Simulation summary

When the point defect Sb<sub>Sn</sub> (site 3 of 3) in TiSn<sub>3</sub>S<sub>4</sub>Se<sub>4</sub> (space group Pm, monoclinic) (1 out of 6) is calculated with rVV10, the DOS within ~0.4 eV of E<sub>F</sub> is 0.309 states/eV per atom. When the point defect Na<sub>In</sub> in CrVO4-type InVO<sub>4</sub> (1 out of 6) is calculated with DD-r²SCANH, the computed energy of the lowest unoccupied state relative to the highest occupied state is 3.295 eV, the total spin moment m<sub>s</sub> of the cell is 2 Bohr magnetons and the maximum spin magnetic moment on a single atom is 0.588 Bohr magnetons. We ran LDA on the point defect Cd<sub>Zn</sub> in ScAg<sub>2</sub>ZnF<sub>7</sub> (space group Imm2, orthorhombic) (1 out of 4) (remark: doubtful: it includes the strain energy of another functional's geometry) and found that its substitution energy E<sub>sub</sub> is 1.1 eV. We ran HSE06 on ordered Mg<sub>0.2</sub>Hg<sub>0.8</sub>S<sub>0.2</sub>Te<sub>0.8</sub> (space group I-4m2, tetragonal) and found that its lattice parameter a is 4.559 Å, its cell length c is 31.77 Å, its crystal density is 6.886 g cm⁻³, its mean distance to the closest neighbouring atom is 2.756 Å and its closest atom–atom distance is 2.639 Å. We ran HSE06 on a LaAuAs(11-20) slab (space group P6<sub>3</sub>/mmc, hexagonal) (film 4.4 angstroms in thickness) and found that its E<sub>vac</sub> − E<sub>F</sub> is 3.9 eV. When an ordered Ta<sub>0.5</sub>Nb<sub>0.5</sub>W<sub>3</sub>(010) slab (space group Imm2, orthorhombic) (film 4.5 angstroms in thickness) is calculated with r²SCAN, the surface formation energy is 3.2 J/m^2. We ran PBEsol on the point defect Sb<sub>Te</sub> (site 2 of 5) in ordered W<sub>0.25</sub>Mo<sub>0.75</sub>Se<sub>0.75</sub>Te<sub>1.25</sub> (space group P1, triclinic) (1 out of 10) (remark: doubtful: it includes the strain energy of another functional's geometry) and found that its substitution energy E<sub>sub</sub> is 1.0 eV. When B<sub>5</sub>N<sub>2</sub>PAs<sub>2</sub> (space group Cm, monoclinic) is calculated with LDA, the computed max. energy gap near E<sub>F</sub> is 0.582 eV and the computed energy of the lowest unoccupied state relative to the highest occupied state is 0.582 eV.